gas-phase protolysis NiCp2 + CH3CH2OH → Ni(CH3CH2O)Cp + CpH by ωB97M-V//ωB97X-D3(BJ) (remark: this method missed its lab check on transition metals' reaction enthalpies) → enthalpy change from reactants to products at 298 K 92.8 kJ mol⁻¹, Δ_rG(100 °C, 1 bar) 80.2 kJ mol⁻¹, Δ_rG(200 °C, 1 bar) 77.5 kJ mol⁻¹, Δ_rG(300 °C, 1 bar) 75.0 kJ mol⁻¹, Δ_rG(400 °C, 1 bar) 72.6 kJ mol⁻¹
rearranged form of fluorinated β-Ga2O3(010), with terminal F and bridging F, recoil ejection of O from the surface, velocity given to the O atom at 25° from the outward normal, random unshadowed azimuth, O-Ga bonds to the surface: 3, 1.75 Å beneath the highest atom, 1.37 nm² cell, T = 0 K by PBEsol on r2SCAN geometries (remark: not checked against measurements) → vertical dissociation energy for removing a neutral oxygen atom at fixed geometry 8.09 eV
zinc-blende SiGe (space group F-43m), Au on Si's site, an ordered alloy, in its lowest form at each charge by hybrid DFT (HSE06) (remark: the spin is unsure; not checked against measurements) → lowest eigenvalue of the elastic dipole tensor in charge state 0 (positive for lattice expansion) -3.8 eV, middle principal value of the elastic dipole tensor P_ij at q = 0 (positive = expands the crystal) 1.9 eV, highest principal component of the elastic dipole tensor, P_max (charge state 0, positive for expansion of the host) 10.3 eV
a free-standing (101) film of 6 cation layers cut from rutile (P42/mnm) GeO2, 2×1 cell, with 2 HF taken up on each face per 46 Å² cell by r2SCAN+rVV10 (remark: not checked against measurements; sensitive to the arrangement of H; the k-mesh can miss a band edge) → electron affinity (EA) based on the bulk conduction band edge, averaged over the top and bottom surfaces 5.68 eV
regular Si atom (as a self-trapping site) near the interface of HfO2/SiO2 on Si0.75Ge0.25(001) strained to Si, 2.4 Å into the amorphous SiO2 from interface 1, the upper (001) face of Si0.75Ge0.25 against SiO2, at a site bonded to 4 O, Fermi level at the VBM of Si0.75Ge0.25 by HISS (remark: one site in one model; not checked against measurements) → ΔE_f for charge 0 relative to the neutral site as built 0.00 eV
cation-codoped polar orthorhombic HfO2 containing Mg (3.12% of cation sites) and W (3.12% of cation sites), fully relaxed, one Hf30MgWO64 SQS, uniform switching through the tetragonal P4_2/nmc structure by DFT (PBEsol) (remark: the same calculation in r2SCAN+rVV10 missed its lab check; the tetragonal structure is no minimum here, so the path may pass by others; real films switch at far lower fields) → intrinsic coercive field from max. dE/dP along the path, forward switching 15.9 MV/cm, intrinsic E_c from the steepest slope of the path (backward) 16.2 MV/cm
aqueous hydrolysis of the B-N bond in the boron nitride cluster model B(OH)2-NHBH2, microsolvated by 3 additional waters, in pure water, associative channel by ωB97M-V/C-PCM//B3LYP-D4 (remark: this method missed its lab check) → G_rel of the reactant complex (RC) at 25 °C, with the infinitely separated reactants set to zero 13.3 kJ mol⁻¹, Gibbs free energy of TS2 (3 H transfers) relative to the separated reactants at 25 °C 115.7 kJ mol⁻¹, Gibbs free energy of the second intermediate (adduct) relative to the separated reactants at 25 °C 71.4 kJ mol⁻¹
Ge(111), with one H on each top Ge atom, after adsorbing 1.6 O per nm², 1.25 nm² cell by RPBE//r2SCAN+rVV10 (remark: r2SCAN+rVV10 missed its lab check on level shifts) → modification-induced vacuum level shift, measured against the potential deep inside the slab 0.13 eV
Al2SiO5/GaN(0001) interface with a nearby oxygen vacancy, 3.3 Å into a-Al2SiO5 from interface 2, N-face GaN(000-1)/a-Al2SiO5, site bonded to 1 Al and 1 Si by TASK (remark: one site in one model; a metastable level in HSE06; a nearby site is lower; a lower state of another sort isn't counted; the same calculation in HSE06 missed its lab check) → E_t − E_v (+1/0), GaN 1.50 eV
uncharged 180° domain wall in an SnS-type monolayer of Sn2SeTe (Sn and Se above, Sn and Te below), starting from a between-rows wall, a two-wall supercell 10 cells long by DFT (LDA) (remark: not checked against measurements; the walls overlap; the wall may be at a saddle, and functionals differ widely) → domain wall formation energy (< 0 when stripe domains are lower in energy) 8.82 meV/Å, ratio of the peak polar displacement between domain walls to that of the monodomain layer 0.89
the reaction Cu(hfac)(vtms)* → Cu(hfac)* + vtms* on Al-terminated θ-CuAl2(001) precovered with 21.9 Cu per nm², 1.83 nm² cell, hfac: hexafluoroacetylacetonate, vtms: vinyltrimethylsilane, SiC5H12 by RPBE//rev-vdW-DF2 (remark: the surface itself rearranges; counts from the reactant's rearranged layer; the layer is metastable) → E_TS − E(gas-phase reactant) 0.72 eV
amorphous indium gallium zinc oxide with an atomic ratio of In:Ga:Zn = 3:2:1, O atom (bonded to 1 In and 2 Ga at 1.83 to 2.17 Å), defect-free, melt-quenched sample 8 by LAK on r2SCAN geometries (remark: such values missed their lab check; a learned potential made the glass) → ¹⁷O NMR quadrupolar coupling parameter C_Q 4.52 MHz
the gas-phase dissociation AsH2(hmds)⁻ (in loosely held pieces) → AsH2⁻ + hmds, hmds: bis(trimethylsilyl)amido by ωB97M-V//ωB97X-D3(BJ) (remark: not checked against measurements) → dissociation energy D_0 1.82 eV
hexagonal La2O3 (space group P-3m1), Al on La's site next to a vacancy of O, charge -1, spin 1/2, on the O site with 4 La at a mean 2.39 Å, about Cs symmetry, nucleus: La with 7 O at 2.36 to 2.83 Å, 3.79 Å from the atom with the most spin, mean of 2 alike by hybrid DFT (HSE06) (remark: hardly checked against measurements for such a metal; the orbital term is left out, and may be large; the isotropic part lacks core polarization) → principal ¹³⁹La hyperfine coupling of smallest magnitude -3.95 MHz, lanthanum-139 principal hyperfine constant A_2 (second largest in magnitude) -7.82 MHz, largest-magnitude principal value of the HFC tensor A(¹³⁹La) -8.62 MHz
(-111)-oriented monoclinic HfO2 after surface hydroxylation (2.3 × 10¹⁴ terminal and 2.3 × 10¹⁴ bridging OH groups/cm²), C atom (in C9H16HfN2; bonded to 3 H and N; one of 3 alike) of the adsorbed product of the step O-Hf(C5H5)(NMe2)2* + O → O-Hf(C5H5)(NMe2)(NMeCH2)* + OH (earlier: HfCp(NMe2)3 binds at O-H and loses NMe2 as HNMe2), θ = 0.76 nm⁻² by PBEsol ΔSCF on r2SCAN+rVV10 geometries (remark: not checked against measurements; the product may have lower forms) → XPS C 1s chemical shift referenced to C bonded to 3 H and one N in gaseous tris(dimethylamido)cyclopentadienylhafnium -0.51 eV
a-InGaO (In:Ga = 1:5), H atom (of a hydroxyl; nearest O at 0.981 and 1.75 Å; its O has Ga at 2.00 Å (which has 5 O), In at 2.17 Å (6 O), In at 2.43 Å (5 O)) at an O vacancy holding two H (charge +2; as one H on metal and a hydroxyl; the missing O was bonded to 3 Ga; nearest metals Ga at 1.9 Å, Ga at 2.2 Å, Ga at 2.3 Å, In at 3.5 Å and Ga at 3.7 Å) by HSE06 on r2SCAN geometries (remark: such values missed their lab check, which had only other elements; a learned potential made the glass) → ²H quadrupole coupling constant C_Q 0.238 MHz, η (EFG) 0.13